Computed values

amorphous In-Zn mixed oxide with a molar In-to-Zn ratio of 1:2, Zn atom (bonded to 4 O at 1.92 to 1.97 Å), no defects, quench #5 by r²SCAN with semicore states (remark: such values missed their lab check; a learned potential made the glass) => ⁶⁷Zn quadrupolar coupling constant C_Q -13.9 MHz
amorphous oxide with a metal composition of In:Ga:Zn = 1:1:4, Zn atom (bonded to 4 O; 3.80 Å from the defect) at an O vacancy with one H 3.8 Å away (charge -1; as H on metal; the missing O was bonded to 1 In, 1 Ga and 2 Zn; the metals nearest to the vacant site are Zn at 1.6 Å, In at 1.6 Å, Zn at 2.1 Å, Zn at 2.4 Å and Ga at 2.9 Å) by LAK on r²SCAN geometries (remark: such values missed their lab check; a learned potential made the glass; it may ionize in a larger cell; metals trap two of the electrons, and in HSE06 such forms are almost never as stable as charge +1) => ⁶⁷Zn quadrupolar coupling constant C_Q 19.5 MHz
amorphous Ga-Zn oxide (Ga:Zn = 1:5), Zn atom (bonded to 4 O; 3.51 Å from the defect) at interstitial H (charge +1; as a hydroxyl; nearest metals Zn at 2.4 Å, Zn at 2.4 Å, Zn at 2.5 Å, Zn at 2.6 Å and Zn at 2.8 Å) by LAK on r²SCAN geometries (remark: such values missed their lab check; a learned potential made the glass; includes a lasting rearrangement of the glass) => ⁶⁷Zn quadrupolar coupling constant C_Q -22.8 MHz
amorphous In-Zn oxide (In:Zn = 1:3), Zn atom (bonded to 4 O; 3.67 Å from the defect) at an O vacancy (charge 0; the missing O was bonded to 2 In and 2 Zn; nearest metals Zn at 1.8 Å, In at 2.2 Å, In at 2.2 Å, Zn at 2.4 Å and Zn at 3.1 Å) by HSE06 on r²SCAN geometries (remark: such values missed their lab check; a learned potential made the glass; it may ionize in a larger cell) => ⁶⁷Zn quadrupolar coupling constant C_Q -20.3 MHz
amorphous Ga-Zn mixed oxide with a molar Ga-to-Zn ratio of 1:2, Zn atom (bonded to 4 O at 1.92 to 2.05 Å), no defects, quench #3 by LAK on r²SCAN geometries (remark: such values missed their lab check; a learned potential made the glass) => ⁶⁷Zn quadrupolar coupling constant C_Q 24.8 MHz
amorphous oxide with a metal composition of In:Ga:Zn = 3:1:2, Zn atom (bonded to 4 O; 3.58 Å from the defect) at an O vacancy (charge 0; the missing O was bonded to 3 In and 1 Ga; nearest metals In at 1.9 Å, In at 2.1 Å, In at 2.3 Å, Ga at 2.9 Å and Zn at 3.3 Å) by r²SCAN (remark: such values missed their lab check; a learned potential made the glass) => ⁶⁷Zn quadrupolar coupling constant C_Q 13.0 MHz, asymmetry ηQ of the quadrupole coupling tensor 0.66
amorphous In-Ga-Zn oxide (In:Ga:Zn = 1:3:2), Zn atom (neighbours O at 1.93, 1.97, 2.04 and 2.16 Å; nearest metal Zn at 2.68 Å; 3.68 Å from the defect) at interstitial H (charge +1; as a hydroxyl; nearest metals Ga at 2.4 Å, In at 2.6 Å, Ga at 2.7 Å, Zn at 2.9 Å and Ga at 3.2 Å) by LAK on r²SCAN geometries (remark: such values missed their lab check; a learned potential made the glass; the sign means little, as η is near 1) => ⁶⁷Zn quadrupolar coupling constant C_Q 22.2 MHz, asymmetry ηQ of the quadrupole coupling tensor 0.93
amorphous oxide with a metal composition of In:Ga:Zn = 5:1:3, Zn atom (bonded to 3 O; to 4 O without the defect; 3.83 Å from the defect) at an O vacancy holding one H (charge -1; as H on metal; the missing O was bonded to 4 In; nearest metals In at 1.7 Å, In at 1.8 Å, In at 2.2 Å, In at 2.4 Å and Zn at 3.2 Å) by LAK on r²SCAN geometries (remark: such values missed their lab check; a learned potential made the glass; it may ionize in a larger cell; metals trap two of the electrons, and in HSE06 such forms are almost never as stable as charge +1) => ⁶⁷Zn quadrupolar coupling constant C_Q 46.6 MHz